Simulation summary

Mg3CuAu2 (Cmmm, orthorhombic) | r2SCAN | electron occupation of the 3d subshell per copper atom 9.9 | barycentre of the filled part of the Cu 3d band referenced to the Fermi energy -3.00 eV | electron occupation of the 5d subshell per gold atom 9.8 | barycentre of the filled part of the Au 5d band referenced to the Fermi energy -5.19 eV
Y2Pd6Ge (P-3m1, trigonal) | r2SCAN | electron occupation of the 4d subshell per yttrium atom 1.8 | barycentre of the filled part of the Y 4d band referenced to the Fermi energy -2.93 eV | electron occupation of the 4d subshell per palladium atom 9.3 | barycentre of the filled part of the Pd 4d band referenced to the Fermi energy -3.26 eV | electron occupation of the 4s subshell per germanium atom 1.4 | barycentre of the filled part of the Ge 4s band referenced to the Fermi energy -9.71 eV
Ba2FeWO6 (Immm, orthorhombic) | r2SCAN+U | electron occupation of the 2p subshell per oxygen atom 5.1 | occupied O 2p band centre relative to the VBM -3.73 eV
CuMnTe4 (P21/c, monoclinic) | r2SCAN+rVV10 | electron occupation of the 3d subshell per copper atom 9.7 | barycentre of the filled part of the Cu 3d band referenced to the Fermi energy -2.69 eV | electron occupation of the 3d subshell per manganese atom 5.4 | barycentre of the filled part of the Mn 3d band referenced to the Fermi energy -3.55 eV | electron occupation of the 5s subshell per tellurium atom 1.9 | barycentre of the filled part of the Te 5s band referenced to the Fermi energy -11.67 eV
La8Ir5Ag (I-4, tetragonal) | r2SCAN | electron occupation of the 5d subshell per lanthanum atom 2.1 | barycentre of the filled part of the La 5d band referenced to the Fermi energy -2.46 eV | electron occupation of the 4f subshell per lanthanum atom 0.2 | barycentre of the filled part of the La 4f band referenced to the Fermi energy -2.12 eV | electron occupation of the 5d subshell per iridium atom 8.1 | barycentre of the filled part of the Ir 5d band referenced to the Fermi energy -2.46 eV
Hf3Mn2Al (P4/mmm, tetragonal) | r2SCAN | electron occupation of the 5d subshell per hafnium atom 3.1 | barycentre of the filled part of the Hf 5d band referenced to the Fermi energy -1.99 eV | electron occupation of the 3d subshell per manganese atom 6.0 | barycentre of the filled part of the Mn 3d band referenced to the Fermi energy -1.11 eV | electron occupation of the 3p subshell per aluminum atom 2.4 | barycentre of the filled part of the Al 3p band referenced to the Fermi energy -2.75 eV
Sr2MgPd3Sn4 (P-4m2) | r2SCAN | electron occupation of the 4d subshell per palladium atom 9.4 | barycentre of the filled part of the Pd 4d band referenced to the Fermi energy -3.15 eV | electron occupation of the 5s subshell per tin atom 1.5 | barycentre of the filled part of the Sn 5s band referenced to the Fermi energy -7.38 eV | electron occupation of the 5p subshell per tin atom 3.2 | barycentre of the filled part of the Sn 5p band referenced to the Fermi energy -2.44 eV
Sc2Mg (I4/mmm, tetragonal) | r2SCAN | electron occupation of the 3d subshell per scandium atom 2.0 | barycentre of the filled part of the Sc 3d band referenced to the Fermi energy -0.87 eV